Calculated properties

With r2SCAN, we obtain for substitutional Sn on the S site in cubic zinc sulfide (remark: this charge state isn't settled) a Bader charge of the Sn atom (defect charge +2) of 0.33 e and a Bader charge of the Sn atom (defect charge +1) of 0.05 e.

Calculations on a neutral Sn atom on Ga's site in clean GaAs(111)A-2×2 (1.66 nm² cell) with r²SCAN+rVV10 yield a Bader charge of the Sn atom (in the top atomic layer) of 0.55 e, a Bader charge of the Sn atom (in the third atomic layer) of 0.72 e and a Bader charge of the Sn atom (in the fifth atomic layer) of 0.83 e.

Calculations on substitutional Sn on the Se site in B1 lead selenide with r²SCAN+rVV10 yield a Bader charge of the Sn atom (defect charge +4) of 0.73 e, a Bader charge of the Sn atom (defect charge 0) of -0.30 e, a Bader charge of the Sn atom (defect charge -1) of -0.50 e and a Bader charge of the Sn atom (defect charge -2) of -0.63 e.